Simulation summary

When NF$_3$/InP(110), clean surface (0.68 intact molecules per nm²) is calculated with r2SCAN+rVV10 (remark: at best metastable, as a reacted form is lower in r2SCAN+rVV10), the shortest N_ads–In_surf bond distance is 2.81 Å and the maximum adsorption-induced F–N bond length change is -0.012 Å.
We ran r2SCAN+rVV10 on SiH3(NMe2) adsorbed on fluorinated bixbyite In2O3(111), with 10.1 F per nm² (0.56 intact molecules per nm²) (remark: one of several forms of this termination) and found that its shortest N_ads–In_surf bond distance is 2.34 Å, its maximum adsorption-induced Si–N bond length change is 0.094 Å, its maximum adsorption-induced C–N bond length change is 0.044 Å and its maximum adsorption-induced Si–H bond length change is -0.012 Å.